{"formula": "Fe4CoNiSn6", "sg": "Immm", "xc": "GGA-PBEsol", "cell volume per atom [Å³ per atom]": 16.8}